orthorhombic BaMg₅Pt₂ in Immm, (010)-oriented surface, slab thickness = 4.1 Å
functional: v2-sregTM
remark: doubtful
density of states within about 0.2 eV of the Fermi energy: 0.545 states/eV per atom

monoclinic La₂Ni₂Ga in C2/c
functional: HSE12
density of states within about 0.2 eV of the Fermi energy: 0.484 states/eV per atom